First-principles data

HgMg2Zn2SeTe4 (Cm) by HSE06 (remark: doubtful: it includes the strain energy of another functional's geometry) => energy of mixing from HgZn4SeTe4 and HgMg4SeTe4 in the R3m structure 7.689 meV/atom
Hg2MgZn7Se2Te8 (Cm) by r²SCAN (remark: doubtful: it includes the strain energy of another functional's geometry) => energy of mixing from HgZn4SeTe4 and HgMg4SeTe4 in the R3m structure -13.81 meV/atom